Compound  Space group  Method  Magnetic polarization J [T]
KFeIO$_{6}$  P312, #149  DFT (r2SCAN)  0.18
CaMn$_{2}$Cl$_{6}$  C2/m, #12  r2SCAN+U+rVV10  0.53